First-principles data

Q: What does r2SCAN+U+rVV10 give for VRbCl$_3$ [P6$_3$/mmc]?
A: The density is 3.20 g/cm³ and the energy above competing phases is -37 meV/atom.

Q: What does r²SCAN give for tetragonal cobalt(II) selenide?
A: The density is 5.92 g/cm³, the cohesive energy is 3.84 eV/atom and the states at Fermi level is 0.775 per eV per atom.
In experiments on CoSe (P63/mmc), the density is 7.65 g/cm³ (288 to 298 K) and the cohesive energy is 721 kJ/mol (heats of formation).

Q: What does PBE give for indium oxyfluoride (InOF) [Fddd]?
A: The calculated least direct gap is 1.33 eV.

Q: What does r²SCAN give for KRh2B2 [Fddd]?
A: The magnetic moment is 0.00 μB per atom.

Task: estimate the HSE06 result for Hg$_3$Cl$_2$ [I4/mmm].
Answer: calculated band gap 2.44 eV

Task: estimate the G₀W₀@r2SCAN result for double perovskite MoMnBa$_2$O$_6$ (start: r²SCAN).
Answer: band gap by G0W0 from r2SCAN 2.04 eV, least direct gap within one spin by G0W0 from r2SCAN 2.04 eV, splitting of the conduction edge between the spins by G0W0 from r2SCAN 0.00 eV and splitting of the valence edge between the spins by G0W0 from r2SCAN 0.00 eV

Q: What does r2SCAN+U give for Fr$_3$NiO$_6$ [P$\bar{1}$]?
A: The magnetic moment is 0.30 μB per atom.

Q: What does HSEsol give for Cs2BeTeS [Ima2]?
A: The formation energy is -1.07 eV per atom.